DFT results

Positive charge carriers (holes) in Ba2SnOF6 in Cc was studied in HSE06 + spin-orbit coupling (remark: The holes are so heavy that they may hop rather than move in bands, which the calculation assumes), where its S (600 K, doping 1e+18 cm⁻³) equals 762 uV/K, its S (600 K, doping 1e+19 cm⁻³) equals 564 uV/K, its S (600 K, doping 1e+20 cm⁻³) equals 365 uV/K and its S (600 K, doping 1e+21 cm⁻³) equals 161 uV/K. Electron transport in Rh2WO6 in P42/mnm was studied in HSE06 + spin-orbit coupling, where its S (600 K, doping 1e+18 cm⁻³) equals -544 uV/K, its S (600 K, doping 1e+19 cm⁻³) equals -348 uV/K, its S (600 K, doping 1e+20 cm⁻³) equals -170 uV/K and its S (600 K, doping 1e+21 cm⁻³) equals -101 uV/K. Within HSE06 + spin-orbit coupling, positive charge carriers (holes) in CrW3O12 in P1 is found to have a S (600 K, doping 1e+18 cm⁻³) of 814 uV/K, a S (600 K, doping 1e+19 cm⁻³) of 616 uV/K, a S (600 K, doping 1e+20 cm⁻³) of 419 uV/K and a S (600 K, doping 1e+21 cm⁻³) of 231 uV/K. Within HSE06 + spin-orbit coupling, electrons in BaRh2Ge2 in I4/mmm is found to have a S (600 K, doping 1e+18 cm⁻³) of 2 uV/K, a S (600 K, doping 1e+19 cm⁻³) of 2 uV/K, a S (600 K, doping 1e+20 cm⁻³) of 2 uV/K and a S (600 K, doping 1e+21 cm⁻³) of -2 uV/K. Electron transport in TaIrSi in Pnma was studied in HSE06 + spin-orbit coupling, where its S (600 K, doping 1e+18 cm⁻³) equals -6 uV/K, its S (600 K, doping 1e+19 cm⁻³) equals -6 uV/K, its S (600 K, doping 1e+20 cm⁻³) equals -6 uV/K and its S (600 K, doping 1e+21 cm⁻³) equals -12 uV/K. Within r2SCAN + spin-orbit coupling, electron transport in silver tetrachloropalladate(II) in Cmce (remark: The undoped crystal's own electrons and holes change the coefficient by 10 μV/K or more up to 10¹⁹ per cm³ at 900 K, and the second set's often at heavier doping and lower temperature too. Those values, of which some even have their sign reversed, hang on the gap, and on giving electrons and holes the same relaxation time. r2SCAN usually makes a gap too narrow. HSE06 gives these bands a gap of 2.32 eV) is found to have a S (600 K, doping 1e+18 cm⁻³) of -762 uV/K, a S (600 K, doping 1e+19 cm⁻³) of -564 uV/K, a S (600 K, doping 1e+20 cm⁻³) of -366 uV/K and a S (600 K, doping 1e+21 cm⁻³) of -169 uV/K. Within HSE06 + spin-orbit coupling, electron transport in vanadium(III) nitride in I41md is found to have a S (600 K, doping 1e+18 cm⁻³) of 90 uV/K, a S (600 K, doping 1e+19 cm⁻³) of -349 uV/K, a S (600 K, doping 1e+20 cm⁻³) of -306 uV/K and a S (600 K, doping 1e+21 cm⁻³) of -147 uV/K. Positive charge carriers (holes) in CdGaON in Pca21 was studied in HSE06 + spin-orbit coupling, where its S (600 K, doping 1e+18 cm⁻³) equals 692 uV/K, its S (600 K, doping 1e+19 cm⁻³) equals 494 uV/K, its S (600 K, doping 1e+20 cm⁻³) equals 299 uV/K and its S (600 K, doping 1e+21 cm⁻³) equals 121 uV/K. Electron transport in MgZnSn2As4 in I-4 was studied in HSE06 + spin-orbit coupling, where its S (600 K, doping 1e+18 cm⁻³) equals -257 uV/K, its S (600 K, doping 1e+19 cm⁻³) equals -109 uV/K and its S (600 K, doping 1e+20 cm⁻³) equals -89 uV/K. Electron transport in C6H3CsN2O6 in P-1 was studied in r2SCAN + spin-orbit coupling, where its S (600 K, doping 1e+18 cm⁻³) equals -718 uV/K, its S (600 K, doping 1e+19 cm⁻³) equals -519 uV/K, its S (600 K, doping 1e+20 cm⁻³) equals -320 uV/K and its S (600 K, doping 1e+21 cm⁻³) equals -113 uV/K. Within r2SCAN + spin-orbit coupling, positive charge carriers (holes) in Al5Sb3Te3 in Pmm2 (remark: The undoped crystal's own electrons and holes change the coefficient by 10 μV/K or more up to 10¹⁸ per cm³ at 900 K, and the second set's often at heavier doping and lower temperature too. Those values hang on the gap, and on giving electrons and holes the same relaxation time. r2SCAN usually makes a gap too narrow. HSE06 gives these bands a gap of 1.43 eV) is found to have a S (600 K, doping 1e+18 cm⁻³) of 580 uV/K, a S (600 K, doping 1e+19 cm⁻³) of 382 uV/K, a S (600 K, doping 1e+20 cm⁻³) of 188 uV/K and a S (600 K, doping 1e+21 cm⁻³) of 39 uV/K. Within HSE06 + spin-orbit coupling, holes in CaIn2As2 in R-3m is found to have a S (600 K, doping 1e+18 cm⁻³) of 400 uV/K, a S (600 K, doping 1e+19 cm⁻³) of 219 uV/K and a S (600 K, doping 1e+20 cm⁻³) of 77 uV/K. Within HSE06 + spin-orbit coupling, electrons in AuBr in P42/ncm is found to have a S (600 K, doping 1e+18 cm⁻³) of -621 uV/K, a S (600 K, doping 1e+19 cm⁻³) of -426 uV/K, a S (600 K, doping 1e+20 cm⁻³) of -251 uV/K and a S (600 K, doping 1e+21 cm⁻³) of -123 uV/K. Electron transport in Al4SiO8 in C2/m was studied in HSE06 + spin-orbit coupling, where its S (600 K, doping 1e+18 cm⁻³) equals -469 uV/K, its S (600 K, doping 1e+19 cm⁻³) equals -274 uV/K and its S (600 K, doping 1e+20 cm⁻³) equals -107 uV/K. Electron transport in Y(CN2)F in P21/m was studied in r2SCAN + spin-orbit coupling, where its S (600 K, doping 1e+18 cm⁻³) equals -626 uV/K, its S (600 K, doping 1e+19 cm⁻³) equals -428 uV/K, its S (600 K, doping 1e+20 cm⁻³) equals -234 uV/K and its S (600 K, doping 1e+21 cm⁻³) equals -75 uV/K. Within r2SCAN + spin-orbit coupling, electron transport in FeZrTe in F-43m (remark: The undoped crystal's own electrons and holes change the coefficient by 10 μV/K or more up to 10¹⁸ per cm³ at 900 K, and the second set's often at heavier doping and lower temperature too. Those values hang on the gap, and on giving electrons and holes the same relaxation time. r2SCAN usually makes a gap too narrow. HSE06 gives these bands a gap of 1.77 eV) is found to have a S (600 K, doping 1e+18 cm⁻³) of -833 uV/K, a S (600 K, doping 1e+19 cm⁻³) of -635 uV/K, a S (600 K, doping 1e+20 cm⁻³) of -437 uV/K and a S (600 K, doping 1e+21 cm⁻³) of -245 uV/K. Electron transport in YMoN3 in P21/m was studied in HSE06 + spin-orbit coupling, where its S (600 K, doping 1e+18 cm⁻³) equals -581 uV/K, its S (600 K, doping 1e+19 cm⁻³) equals -384 uV/K, its S (600 K, doping 1e+20 cm⁻³) equals -198 uV/K and its S (600 K, doping 1e+21 cm⁻³) equals -76 uV/K. Electron transport in BaZnAsF in P4/nmm was studied in r2SCAN + spin-orbit coupling (remark: The undoped crystal's own electrons and holes change the coefficient by 10 μV/K or more up to 10¹⁸ per cm³ at 600 K and up to 10¹⁹ at 900 K, and the second set's often at heavier doping and lower temperature too. Those values hang on the gap, and on giving electrons and holes the same relaxation time. r2SCAN usually makes a gap too narrow. HSE06 gives these bands a gap of 0.91 eV), where its S (600 K, doping 1e+18 cm⁻³) equals -410 uV/K, its S (600 K, doping 1e+19 cm⁻³) equals -267 uV/K and its S (600 K, doping 1e+20 cm⁻³) equals -91 uV/K. Within r2SCAN + spin-orbit coupling, holes in HfRhBi in F-43m (remark: The undoped crystal's own electrons and holes change the coefficient by 10 μV/K or more up to 10¹⁸ per cm³ at 600 K and up to 10¹⁹ at 900 K, and the second set's often at heavier doping and lower temperature too. Those values hang on the gap, and on giving electrons and holes the same relaxation time. HSE06 gives these bands a gap of 0.76 eV) is found to have a S (600 K, doping 1e+18 cm⁻³) of 549 uV/K, a S (600 K, doping 1e+19 cm⁻³) of 415 uV/K, a S (600 K, doping 1e+20 cm⁻³) of 227 uV/K and a S (600 K, doping 1e+21 cm⁻³) of 86 uV/K. Positive charge carriers (holes) in K2P3 in Fmmm was studied in r2SCAN + spin-orbit coupling (remark: The undoped crystal's own electrons and holes change the coefficient by 10 μV/K or more up to 10¹⁸ per cm³ at 900 K, and the second set's often at heavier doping and lower temperature too. Those values hang on the gap, and on giving electrons and holes the same relaxation time. r2SCAN usually makes a gap too narrow. HSE06 gives these bands a gap of 1.28 eV), where its S (600 K, doping 1e+18 cm⁻³) equals 574 uV/K, its S (600 K, doping 1e+19 cm⁻³) equals 377 uV/K, its S (600 K, doping 1e+20 cm⁻³) equals 192 uV/K and its S (600 K, doping 1e+21 cm⁻³) equals 56 uV/K. Positive charge carriers (holes) in ScInF6 in R-3 was studied in r2SCAN + spin-orbit coupling (remark: The holes are so heavy that they may hop rather than move in bands, which the calculation assumes), where its S (600 K, doping 1e+18 cm⁻³) equals 885 uV/K, its S (600 K, doping 1e+19 cm⁻³) equals 686 uV/K, its S (600 K, doping 1e+20 cm⁻³) equals 488 uV/K and its S (600 K, doping 1e+21 cm⁻³) equals 289 uV/K. Positive charge carriers (holes) in samarium oxide chloride in P4/nmm was studied in HSE, where its S (600 K, doping 1e+18 cm⁻³) equals 810 uV/K, its S (600 K, doping 1e+19 cm⁻³) equals 612 uV/K, its S (600 K, doping 1e+20 cm⁻³) equals 415 uV/K and its S (600 K, doping 1e+21 cm⁻³) equals 226 uV/K. Within HSE06 + spin-orbit coupling, electrons in Ba2InGaO5 in Imma is found to have a S (600 K, doping 1e+18 cm⁻³) of -424 uV/K, a S (600 K, doping 1e+19 cm⁻³) of -232 uV/K and a S (600 K, doping 1e+20 cm⁻³) of -80 uV/K. Electron transport in RbScO2 in R-3m was studied in HSE06 + spin-orbit coupling, where its S (600 K, doping 1e+18 cm⁻³) equals -623 uV/K, its S (600 K, doping 1e+19 cm⁻³) equals -426 uV/K, its S (600 K, doping 1e+20 cm⁻³) equals -233 uV/K and its S (600 K, doping 1e+21 cm⁻³) equals -80 uV/K.